{"formula": "YFe4Al8", "sg": "I4/mmm", "xc": "r²SCAN", "relative change in magnetic moment per unit volumetric strain, (dM/M)/(dV/V)": 1.56, "bulk modulus [GPa]": 117}
{"formula": "BaPdSb", "sg": "P-6m2", "case": "121Sb Mössbauer spectrum", "xc": "r²SCAN+rVV10", "Sb Mössbauer isomer shift with respect to InSb [mm/s]": 1.25, "e²qQ for Sb [mm/s]": 6.65, "electric field gradient V_zz at Sb [×10²¹ V/m²]": -15.2, "antimony electric field gradient (EFG) asymmetry parameter": 0.00}
{"formula": "Cd2PtBr8", "sg": "C2/m", "xc": "r²SCAN+rVV10", "m*_h,b [mₑ]": 2.0, "effective mass of holes at an angle of 24° to [101] [mₑ]": 2.2, "effective mass of holes at an angle of 14° to [10−1] [mₑ]": 8.7}
{"formula": "Sn2Mo15S19", "sg": "P6_3/m", "xc": "HSE06", "size of the largest magnetic moment inside any molybdenum atomic sphere [μ_B]": 0.24}
{"formula": "CsBeP", "sg": "P4/nmm", "xc": "r²SCAN+rVV10", "plasma energy [eV]": 1.17, "square root of the mean-square Fermi velocity [×10⁵ m/s]": 2.18, "product of resistivity and mean free path [×10⁻¹⁶ Ω m²]": 89.0, "smallest principal plasma frequency [eV]": 0.69, "largest intraband plasma frequency [eV]": 1.35, "product of resistivity and electron mean free path along the most favourable axis [×10⁻¹⁶ Ω m²]": 73.1}
{"formula": "AgHg4F10", "sg": "C2/m", "xc": "r²SCAN", "energy offset ΔE to the next same-spin valence band [eV]": 0.28}
{"formula": "Ba2Cu4GaGe3", "sg": "P-4m2", "xc": "r²SCAN", "Ba 5p electron count per atom (filled states)": 6.0, "barium 5p band centre (filled states only, Fermi level at zero) [eV]": -13.06, "Cu 3d electron count per atom (filled states)": 9.7, "copper 3d band centre (filled states only, Fermi level at zero) [eV]": -3.11, "Ga 4s electron count per atom (filled states)": 1.5, "gallium 4s band centre (filled states only, Fermi level at zero) [eV]": -5.90}
{"formula": "AgGa2S4", "sg": "P-42m", "xc": "r²SCAN", "ε′(633 nm)": 3.1, "imaginary relative permittivity (2nk) at 633 nm": 1.8}